compound; symmetry; system; functional; remark; total spin moment per cell [μB]; largest atomic spin magnetic moment [μB]
Al6As5Sb; R3; Sn substituting for Sb, 1 in 4; DFT-PBEsol; doubtful; 0.206; 0.025
BaMnGa3; P4/mmm; Al substituting for Ga, 1 in 18; DFT-PBEsol; -; 0.000; 0.871
In3GaAl2P6; Pm; neutral P monovacancy (site 5 of 6), calculated in a cell of 24 atoms; TM; doubtful: the moment doesn't fit the electron count, so bands are partly filled on this k-mesh; 0.780; 0.095
RbMg4P2As; P4/mmm; neutral Mg monovacancy, calculated in a cell of 32 atoms; HLE17; -; 2.001; 0.373
InCdBr3; Pnma; S at the Br position (2-fold site), substitution level 1/24; r2SCAN+rVV10; -; 1; 0.253
orthorhombic strontium digermanide; -; neutral Ge monovacancy (site 2 of 3), calculated in a cell of 24 atoms; TM; doubtful: the moment doesn't fit the electron count, so bands are partly filled on this k-mesh; 1.75; 0.149
MgCd4Hg3S8; P3m1; neutral Cd monovacancy (site 2 of 4), calculated in a cell of 48 atoms; DFT-PBEsol; doubtful; 0.385; 0.059
Fr2CrSe2; Ibam; Li substituting for Cr, 1 in 6; hybrid DFT (HSE06); -; 19; 3.522